{"compound": "Ti4Zn3Ga", "space_group": "Pmmm", "method": "r2SCAN meta-GGA", "log moment slope with log volume": 0.86, "hydrostatic bulk modulus [GPa]": 117}
{"compound": "Eu(OH)Br", "space_group": "C2/m", "method": "HSE06 hybrid DFT", "computed band gap [eV]": 2.37}
{"compound": "NiAs-type AlP", "method": "r2SCAN meta-GGA", "colour CIELAB (L*)": 74, "colour CIELAB (a*)": -4, "colour CIELAB (b*)": -3, "colour CIELAB (C*)": 5}
{"compound": "La2Pd4GeSi3", "space_group": "P-4m2", "method": "r2SCAN meta-GGA", "width of hyperbolic range [eV]": 0.00, "mean interband ε2 from 800 to 2500 nm": 33}
{"compound": "Zr2Si", "space_group": "P-62m", "method": "r2SCAN meta-GGA", "elastic constant (C11) [GPa]": 232, "elastic constant (C12) [GPa]": 78.3, "elastic constant (C13) [GPa]": 92.1, "elastic constant (C33) [GPa]": 187, "elastic constant (C44) [GPa]": 88.8}
{"compound": "TlWF6", "space_group": "P-1", "method": "r2SCAN+U", "nearest neighbours (W–F) [Å]": 1.89, "nearest neighbours (Tl–F) [Å]": 2.95}
{"compound": "MgCu8", "space_group": "I4/mmm", "method": "r2SCAN meta-GGA", "states at the Fermi level per eV per atom of its element (Cu 3d)": 0.090}
{"compound": "TlCdHfF7", "space_group": "Cmcm", "method": "r2SCAN meta-GGA", "electron mass (along c) [m_e]": 0.72, "electron mass (along a) [m_e]": 1.2, "electron mass (along b) [m_e]": 1.2}
{"compound": "Ag2SnSe3", "space_group": "Cmc21", "method": "r2SCAN+rVV10", "field gradient Vzz (Ag) [×10²¹ V/m²]": 4.12, "field gradient's asymmetry (Ag)": 0.69, "field gradient Vzz (Sn) [×10²¹ V/m²]": -12.2, "field gradient's asymmetry (Sn)": 0.63}
{"compound": "Y2IrGe2", "space_group": "C2/m", "method": "r2SCAN meta-GGA", "electrons per atom (filled shells, Y 4d)": 2.0, "band centre from the Fermi level (filled shells, Y 4d) [eV]": -2.53, "electrons per atom (filled shells, Ir 5d)": 8.1, "band centre from the Fermi level (filled shells, Ir 5d) [eV]": -2.83, "electrons per atom (filled shells, Ge 4s)": 1.4, "band centre from the Fermi level (filled shells, Ge 4s) [eV]": -9.05}
{"compound": "NaCl-type PaP", "method": "r2SCAN meta-GGA", "absorption of a small sphere in water (400 to 700 nm) [μm²/μm³]": 11, "absorption of a small sphere in water (700 to 1350 nm) [μm²/μm³]": 11}
{"compound": "Ca3GeO4Cl2", "space_group": "Pnma", "method": "r2SCAN meta-GGA", "quadrupole coupling size (Cl) [MHz]": 7.50, "highest NQR line (Cl) [MHz]": 3.82}
{"compound": "ordered PtSb0.5As0.5", "space_group": "P3m1", "method": "HSE06 hybrid DFT", "computed band gap with spin-orbit coupling [eV]": 0.00}
{"compound": "TaPd5Al2", "space_group": "I4/mmm", "method": "r2SCAN meta-GGA", "mean Bader charge (Ta) [e]": 1.54, "mean Bader charge (Pd) [e]": -1.02, "mean Bader charge (Al) [e]": 1.77}
{"compound": "Rb2Pu2ZrTe6", "space_group": "C2/m", "method": "r2SCAN+rVV10", "mean Bader charge (Rb) [e]": 0.79, "mean Bader charge (Pu) [e]": 1.60, "mean Bader charge (Zr) [e]": 1.86, "mean Bader charge (Te) [e]": -1.11}
{"compound": "Li3Mn2NpSe6", "space_group": "C2/m", "method": "r2SCAN meta-GGA", "magnetic moment [μB per atom]": 1.00}